DFT results

ordered In0.5Ga0.5S0.5Se0.5, free-standing 2D crystal / r²SCAN+D3(BJ) / valence band maximum below the vacuum level 6.14 eV
LuScO3 (lutetium scandium oxide) in R3m, no. 160 / MACE-MPA-0 (machine-learned potential) / elastic modulus C44 69.61 GPa / Hill-averaged Poisson ratio 0.323 / speed of sound (longitudinal, polycrystalline) 5.920 km/s / shear sound speed (polycrystalline) 3.028 km/s / θD from elastic constants 426.7 K